Calculated properties

| formula | symmetry | system | experimental value | functional | remark | result |
|---|---|---|---|---|---|---|
| (110) CaRu2Ga3 surface | Cmcm, #63 | 18.1-Å-thick slab | - | HSE06 | - | calculated bandgap energy 0.00 eV |
| Sc4Ni2ZnGa | R-3m, #166 | - | - | PET-OMat-S (machine-learned potential) | - | B0 90 GPa |
| K2Mg2CuAgSe4 | P-1, #2 | - | - | LDA | - | calculated bandgap energy 1.92 eV |
| (010) KAuSe surface | Cmcm, #63 | 4.1-Å-thick slab | - | PBEsol | - | ionisation energy 3.90 eV |
| LiAgAl2Se4 | I-42m, #121 | neutral Al-site vacancy, supercell of 40 atoms | - | r2SCAN | - | mean outward relaxation of the nearest neighbours around the defect -0.140 angstrom; maximum host-atom displacement Δr_max 0.245 angstrom |
| CuAl2-type iron digermanide | - | Sn atom occupying a Ge lattice site, 1 of 16 replaced | - | HSE06 | doubtful: it includes the strain energy of another functional's geometry | substitution energy E_sub 0.19 eV |
| NbBSe | R-3m, #166 | neutral B-site vacancy, supercell of 24 atoms | - | SCAN+rVV10 | - | density of states within about 0.4 eV of the Fermi energy 0.283 states/eV per atom |
| (100) zinc(II) selenide surface | Pmmn, #59 | 6.0-Å-thick slab | bulk ZnSe (cubic, F-43m): band gap 2.6 eV | HSE03 | - | calculated direct band gap 2.667 eV |
| (11-20) SrCaZn2Si2 surface | P-3m1, #164 | 8.4-Å-thick slab | - | HISS | - | ionisation energy 3.83 eV |
| (110) Mg2Rh surface | I4/mmm, #139 | 4.5-Å-thick slab | - | v2-sregTM | - | electron work function 4.00 eV |
| (010) Ca2In surface | Pnma, #62 | 8.0-Å-thick slab | - | PBEsol | - | nearest-neighbor distance averaged over all atoms 3.193 angstrom; film thickness t from the outermost nuclear positions 5.621 angstrom; minimum atomic pair distance r_min 3.121 angstrom |
| V2ReMoS8 | Pmm2, #25 | - | - | rVV10 | - | density of states within about 0.4 eV of the Fermi energy 0.326 states/eV per atom |
| SrPd2InSi | P4/nmm | - | - | PBEsol | - | E_f -0.74 eV atom⁻¹ |
| 6H-BaFeO3 | - | Na atom occupying a Ba lattice site (site 2 of 2), 1 of 6 replaced | - | HSE06 | - | total spin magnetic moment of the cell 23 μ_B; largest local spin magnetic moment μ_spin 4.069 μ_B |
| NaTlSbCl6 | P312, #149 | - | - | r2SCAN | - | density of states within about 0.4 eV of the Fermi energy 0.289 states/eV per atom |
| Hf2TaSe3Te3 | Cm, #8 | neutral Ta antisite on the Hf site (next to 2 Se and 4 Te), supercell of 27 atoms | - | HSEsol | - | density of states within about 0.4 eV of the Fermi energy 0.288 states/eV per atom |